Computed values

Formula	Space group	System	Theory	Electron effective mass [electron masses]
thortveitite-type yttrium disilicate	-	-	HSE06 with spin-orbit coupling where it matters, over all directions	0.55
CsCd(NO$_3$)Br$_2$	#194	-	r2SCAN+rVV10	1.99
GdBiTe$_3$	#160	-	r2SCAN+rVV10	0.90
CuZn$_2$GaSe$_4$	#82	-	DFT (r2SCAN)	0.11
K$_2$AuBi	#63	-	r2SCAN+rVV10	0.37
wolframite-type scandium tantalate	-	-	r2SCAN+rVV10	2.31
ZnBeSi$_2$N$_4$	#7	-	r2SCAN, without spin-orbit coupling, over all directions	0.41
BaAuO$_2$	#12	-	HSE06 with spin-orbit coupling where it matters, over all directions	1.11
gamma-calcium orthogermanate	-	-	HSE06 with spin-orbit coupling where it matters, over all directions	0.47
ilmenite-type ZnSnO3	R-3	-	DFT (r2SCAN)	0.22
CdAlSbSe	R3m	-	r2SCAN+rVV10, without spin-orbit coupling, over all directions	0.14
Ca$_2$CeO$_4$	#55	-	DFT (r2SCAN)	24.12
palladium selenite	#11	-	DFT (r2SCAN)	2.33
Y$_3$BiS$_6$	#11	-	r2SCAN+rVV10, without spin-orbit coupling, over all directions	0.81
MgCdZn2O4	I-42m	-	r2SCAN, without spin-orbit coupling, over all directions	0.24
Ag2MoO4	Fd-3m	-	HSE06 with spin-orbit coupling where it matters, over all directions	1.07
LiBeBO$_3$	#2	-	r2SCAN+rVV10	0.65
MgZn$_2$Se$_3$	#9	-	DFT (r2SCAN)	0.17
Zn2Sn3O8	P63mc	-	HSE06 with spin-orbit coupling where it matters, over all directions	0.27
AgZnGaTe3	I-42d	-	r2SCAN+rVV10	0.10
SrGe$_2$O$_5$	#64	-	HSE06 with spin-orbit coupling where it matters, over all directions	0.32
ordered Mg$_{0.5}$Hg$_{0.5}$S	#115	-	r2SCAN, without spin-orbit coupling, over all directions	0.20
CaBiO$_2$Cl	#11	-	r2SCAN+rVV10	0.88
PbTi3O7	P21/m	-	HSE06 with spin-orbit coupling where it matters, over all directions	3.15
Cu$_4$CdZnSi$_2$S$_8$	#111	-	r2SCAN, without spin-orbit coupling, over all directions	0.25
Ba$_3$CrO$_6$	#36	carriers: electrons	HSE06 with spin-orbit coupling where it matters, over all directions	14.54
ZnAl2S4	I-4	-	r2SCAN, without spin-orbit coupling, over all directions	0.46
Ga$_2$GeS	#122	carriers: electrons	HSE06 with spin-orbit coupling where it matters, over all directions	0.10
double perovskite La$_2$MgSnO$_6$	-	-	r2SCAN, without spin-orbit coupling, over all directions	0.70
Sr$_4$Ga$_6$O$_{13}$	#45	-	HSE06 with spin-orbit coupling where it matters, over all directions	0.33
β-cadmium diphosphide	#96	-	r2SCAN, without spin-orbit coupling, over all directions	0.63
Zn$_3$BeO$_4$	#121	-	r2SCAN, without spin-orbit coupling, over all directions	0.30